single adatom of Co at a step of type A (square microfacet) on Ru(0001) / transition-state theory on RPBE with PBEsol's prefactor (remark: the same calculation in r2SCAN+rVV10 missed its lab check on barriers; the prefactor is assumed, and may be tenfold off) / step-down rate per path via exchange with a step-edge atom at 25 °C: 30 s⁻¹ / step-down rate per path via exchange with a step-edge atom at 100 °C: 4900 s⁻¹ / step-down rate per path via exchange with a step-edge atom at 250 °C: 1.7e+06 s⁻¹ / step-down rate per path via exchange with a step-edge atom at 400 °C: 4.3e+07 s⁻¹
a single Mg adatom at a close-packed step of V(110) / transition-state theory on PBEsol (remark: the same calculation in r2SCAN+rVV10 missed its lab check on barriers; the search for paths was incomplete; a saddle lies slightly off the traced path; the prefactor is assumed, and may be tenfold off) / step-down rate per path via exchange with a step-edge atom at 25 °C: 0.041 s⁻¹ / step-down rate per path via exchange with a step-edge atom at 100 °C: 22 s⁻¹ / step-down rate per path via exchange with a step-edge atom at 250 °C: 29000 s⁻¹ / step-down rate per path via exchange with a step-edge atom at 400 °C: 1.5e+06 s⁻¹
a single Bi adatom at a close-packed step of Au(100) / transition-state theory on PBEsol with r2SCAN+rVV10's prefactor (remark: the same calculation in r2SCAN+rVV10 missed its lab check on barriers; the prefactor is assumed, and may be tenfold off) / step-down rate per path via exchange with a step-edge atom at 25 °C: 0.0032 s⁻¹ / step-down rate per path via exchange with a step-edge atom at 100 °C: 2.9 s⁻¹ / step-down rate per path via exchange with a step-edge atom at 250 °C: 6700 s⁻¹ / step-down rate per path via exchange with a step-edge atom at 400 °C: 490000 s⁻¹
a single Fe adatom at an A step (with a square microfacet) of Re(0001) / transition-state theory on r2SCAN+rVV10 (remark: this method missed its lab check on barriers; the prefactor is assumed, and may be tenfold off) / step-down rate per path via exchange with a step-edge atom at 25 °C: 21 s⁻¹ / step-down rate per path via exchange with a step-edge atom at 100 °C: 3600 s⁻¹ / step-down rate per path via exchange with a step-edge atom at 250 °C: 1.3e+06 s⁻¹ / step-down rate per path via exchange with a step-edge atom at 400 °C: 3.3e+07 s⁻¹